First-principles data

r²SCAN+rVV10 with HSE06 band edges gives the hexagonal Si3N4(11-20)/tetragonal AgInS2(101) interface a valence offset (film less substrate) of -1.59 eV and a conduction offset (film less substrate) of 2.75 eV.

r²SCAN+rVV10 with HSE06 band edges gives the monoclinic TiS3(001)/tetragonal Bi2MgO6(110) interface a valence offset (film less substrate) of 0.968 eV and a conduction offset (film less substrate) of 0.985 eV.

r²SCAN+rVV10 with HSE06 band edges predicts that the hexagonal WSe2(0001)/orthorhombic SrBi2Ta2O9(110) interface has a valence offset (film less substrate) of 2.08 eV and a conduction offset (film less substrate) of -0.237 eV.

r²SCAN+rVV10 with HSE06 band edges predicts that the trigonal SnS2(0001)/rhombohedral AlF3(0001) interface has a valence offset (film less substrate) of 7.14 eV and a conduction offset (film less substrate) of -1.32 eV.

r²SCAN+rVV10 with HSE06 band edges gives R-3m NaScO2(0001) on P42/nmc HfO2(101) a valence offset (film less substrate) of 4.62 eV and a conduction offset (film less substrate) of 4.10 eV.

r²SCAN+rVV10 with HSE06 band edges gives the monoclinic Y2SiO5(20-1)/tetragonal CuBS2(110) interface a valence offset (film less substrate) of -2.33 eV and a conduction offset (film less substrate) of 1.50 eV.

r²SCAN+rVV10 with HSE06 band edges predicts that the cubic BN(110)/tetragonal NbO2(100) interface has a valence offset (film less substrate) of -1.76 eV and a conduction offset (film less substrate) of 2.52 eV.

r²SCAN+rVV10 with HSE06 band edges gives the cubic GaP(110)/orthorhombic Rb2S5(001) interface a valence offset (film less substrate) of 0.722 eV and a conduction offset (film less substrate) of 0.178 eV.

r²SCAN+rVV10 with HSE06 band edges predicts that the cubic CsCl(110)/cubic Si(100) interface, fit 4 has a valence offset (film less substrate) of -3.76 eV and a conduction offset (film less substrate) of 1.71 eV.

r²SCAN+rVV10 with HSE06 band edges predicts that the hexagonal MoS2(0001)/orthorhombic Rb2P3(111) interface has a valence offset (film less substrate) of -1.05 eV and a conduction offset (film less substrate) of -0.963 eV.

r²SCAN+rVV10 with HSE06 band edges predicts that Fm-3m RbF(100) on I4/mmm Rb2HgO2(001) has a valence offset (film less substrate) of -2.69 eV and a conduction offset (film less substrate) of 1.66 eV.

r²SCAN+rVV10 with HSE06 band edges gives P63/mmc WSe2(0001) on P2/c YTaO4(001) a valence offset (film less substrate) of 3.42 eV and a conduction offset (film less substrate) of -0.793 eV.

r²SCAN+rVV10 with HSE06 band edges predicts that the rhombohedral Ca2AsI(10-14)/cubic Si(110) interface, fit 3 has a valence offset (film less substrate) of -0.514 eV and a conduction offset (film less substrate) of 0.474 eV.

r²SCAN+rVV10 with HSE06 band edges predicts that the cubic SrF2(111)/rhombohedral KDyS2(0001) interface (remark: 4f levels left out) has a valence offset (film less substrate) of -6.49 eV and a conduction offset (film less substrate) of -0.583 eV.

r²SCAN+rVV10 with HSE06 band edges predicts that the cubic InP(110)/tetragonal BaTiO3(100) interface has a valence offset (film less substrate) of 1.97 eV and a conduction offset (film less substrate) of 0.0721 eV.

r²SCAN+rVV10 with HSE06 band edges gives R-3m RbLuS2(0001) on Cmcm Ta3N5(001) a valence offset (film less substrate) of 1.95 eV and a conduction offset (film less substrate) of 2.95 eV.

r²SCAN+rVV10 with HSE06 band edges gives Pm-3m SrTiO3(100) on Fm-3m SrSe(100) a valence offset (film less substrate) of -2.00 eV and a conduction offset (film less substrate) of -1.61 eV.

r²SCAN+rVV10 with HSE06 band edges predicts that the orthorhombic AlInN2(110) [wurtzite (10-10)]/orthorhombic CaCl2(100) interface has a valence offset (film less substrate) of 1.86 eV and a conduction offset (film less substrate) of -2.67 eV.

r²SCAN+rVV10 with HSE06 band edges gives the orthorhombic KAs(001)/tetragonal MgF2(100) interface a valence offset (film less substrate) of 8.08 eV and a conduction offset (film less substrate) of -0.205 eV.

r²SCAN+rVV10 with HSE06 band edges gives the tetragonal XeIF7(110)/cubic Si(100) interface, fit 2 a valence offset (film less substrate) of -3.27 eV and a conduction offset (film less substrate) of 0.308 eV.

r²SCAN+rVV10 with HSE06 band edges predicts that the orthorhombic GeS(001)/orthorhombic MgSiN2(010) interface has a valence offset (film less substrate) of 1.66 eV and a conduction offset (film less substrate) of -2.24 eV.

r²SCAN+rVV10 with HSE06 band edges predicts that the cubic PrN(100)/TiO2(100) (P4_2/mnm) interface (remark: 4f levels left out) has a valence offset (film less substrate) of 2.73 eV and a conduction offset (film less substrate) of -0.225 eV.

r²SCAN+rVV10 with HSE06 band edges predicts that the trigonal Se(10-10)/cubic SrO(100) interface has a valence offset (film less substrate) of 0.820 eV and a conduction offset (film less substrate) of -2.38 eV.

r²SCAN+rVV10 with HSE06 band edges predicts that the orthorhombic Ca3GeO(110)/orthorhombic SrZnO2(100) interface has a valence offset (film less substrate) of 3.63 eV and a conduction offset (film less substrate) of 0.383 eV.

r²SCAN+rVV10 with HSE06 band edges predicts that F-43m InSb(110) on R-3m AgInO2(01-12), fit 2 has a valence offset (film less substrate) of 1.65 eV and a conduction offset (film less substrate) of 0.120 eV.

r²SCAN+rVV10 with HSE06 band edges gives the tetragonal TeO2(101)/tetragonal FeF2(001) interface a valence offset (film less substrate) of -2.17 eV and a conduction offset (film less substrate) of -1.76 eV.

r²SCAN+rVV10 with HSE06 band edges predicts that the rhombohedral LaAlO3(11-20)/orthorhombic Na2S5(011) interface has a valence offset (film less substrate) of -1.81 eV and a conduction offset (film less substrate) of 0.654 eV.

r²SCAN+rVV10 with HSE06 band edges predicts that the rhombohedral Al2O3(0001)/cubic NaBr(110) interface has a valence offset (film less substrate) of -0.998 eV and a conduction offset (film less substrate) of 1.86 eV.

r²SCAN+rVV10 with HSE06 band edges gives the orthorhombic SrZnO2(100)/monoclinic LuNbO4(010) interface a valence offset (film less substrate) of 1.28 eV and a conduction offset (film less substrate) of -0.0692 eV.

r²SCAN+rVV10 with HSE06 band edges gives the orthorhombic InSbS3(001)/cubic CdTe(111)B interface a valence offset (film less substrate) of -1.38 eV and a conduction offset (film less substrate) of -0.519 eV.

r²SCAN+rVV10 with HSE06 band edges predicts that Ia-3 In2O3(100) on Cmcm CsCuO(100) has a valence offset (film less substrate) of -2.91 eV and a conduction offset (film less substrate) of -2.50 eV.

r²SCAN+rVV10 with HSE06 band edges predicts that R-3c FeBO3(10-11) on P3121 BeF2(10-10) has a valence offset (film less substrate) of 3.21 eV and a conduction offset (film less substrate) of -4.13 eV.